Calculated properties

r²SCAN gives Nb2 Te3 [P21/m] a density of states within about 0.4 eV of the Fermi energy of 0.485 states/eV per atom. HSE06 gives Hf3NbCo2 [P4/mmm] a density of states within about 0.4 eV of the Fermi energy of 0.661 states/eV per atom. HSE06 predicts that a neutral Ge-site vacancy (3-fold site) in Ge4 Ni2 Zr3 [C2/m] (27-atom host supercell) has a density of states within about 0.4 eV of the Fermi energy of 0.365 states/eV per atom. PBEsol gives Fe1 S6 Ti3 [P-31c] a density of states within about 0.4 eV of the Fermi energy of 0.671 states/eV per atom, a spin polarisation in the vicinity of the Fermi level of 7.95 % and a largest atomic spin magnetic moment of 1.377 μ_B. rVV10 predicts that a neutral Hf-site vacancy (next to 4 S and 2 Se) in Hf3 S2 Se6 Ti1 [C2/m] (36-atom host supercell) has a density of states within about 0.4 eV of the Fermi energy of 0.382 states/eV per atom. PBEsol predicts that Pt at the Pd position in Ag1 Au1 In1 Pd1 [I-4m2] (1 out of 8) has a density of states within about 0.4 eV of the Fermi energy of 0.356 states/eV per atom. HSE06 gives Sb at the Cu position in rhombohedral perovskite LaCuO3 (1 out of 8) a density of states within about 0.4 eV of the Fermi energy of 0.190 states/eV per atom. r²SCAN gives a neutral Mg-site vacancy in Mg4 Pd2 Sr1 [P42/mnm] (28-atom host supercell) a density of states within about 0.4 eV of the Fermi energy of 0.417 states/eV per atom. r²SCAN+SOC predicts that neutral antisite Al on the Zn sublattice in Al2 W1 Zn1 [I-4m2] (36-atom host supercell) has a density of states within about 0.4 eV of the Fermi energy of 0.145 states/eV per atom. HSE06 predicts that Cu4 Ge4 Ta5 [I4/m] has a density of states within about 0.4 eV of the Fermi energy of 0.221 states/eV per atom. PBEsol gives C11 N1 O3 Zr15 [Cm] a density of states within about 0.4 eV of the Fermi energy of 0.298 states/eV per atom. HSE06 predicts that Au2 Ga1 La2 [P4/mbm] has a density of states within about 0.4 eV of the Fermi energy of 0.577 states/eV per atom. LDA gives neutral antisite Bi on the Ni sublattice in Bi1 Ni1 Se1 [P213] (24-atom host supercell) a density of states within about 0.4 eV of the Fermi energy of 0.449 states/eV per atom. HSE06 gives Cu at the Ag position in Ag1 Au2 Pd5 [Pbam] (1 out of 4) a density of states within about 0.4 eV of the Fermi energy of 0.569 states/eV per atom. vdW-DF2 predicts that Sb substituting for Pd in delafossite PdCoO2 [R-3m] (1 in 7) has a density of states within about 0.4 eV of the Fermi energy of 0.353 states/eV per atom. r²SCAN predicts that Cu1 Ga1 Pt2 [P4/mmm] has a density of states within about 0.4 eV of the Fermi energy of 0.216 states/eV per atom. HSE06 gives Li at the Mg position (next to 2 Ca and 10 Mg) in Ca1 Hf1 Mg14 [P-6m2] (1 out of 28) a density of states within about 0.4 eV of the Fermi energy of 0.453 states/eV per atom. PBEsol gives Ag substituting for In in MgAuIn [F-43m] (1 in 16) a density of states within about 0.4 eV of the Fermi energy of 0.419 states/eV per atom. optB88-vdW predicts that Ga substituting for Al (site 2 of 3) in FeAl6 [Cmcm] (1 in 24) has a density of states within about 0.4 eV of the Fermi energy of 0.345 states/eV per atom. MS-PBEl predicts that C5 Ti8 [R-3m] has a density of states within about 0.4 eV of the Fermi energy of 0.476 states/eV per atom. LDA predicts that a neutral Pt self-interstitial in Ag1 Au1 In3 Pt1 Y3 [P3] (27-atom host supercell) has a density of states within about 0.4 eV of the Fermi energy of 0.430 states/eV per atom. HSEsol gives a neutral N-site vacancy (site 1 of 3) in C2 N3 Ta4 W1 [P3m1] (40-atom host supercell) a density of states within about 0.4 eV of the Fermi energy of 0.216 states/eV per atom. r²SCAN gives N substituting for C (next to 6 Ta) in TaNbC2 [R-3m] (25% N) a density of states within about 0.4 eV of the Fermi energy of 0.313 states/eV per atom. optB88-vdW predicts that Ga2 Mg1 Zr1 [P4/mmm] has a density of states within about 0.4 eV of the Fermi energy of 0.334 states/eV per atom.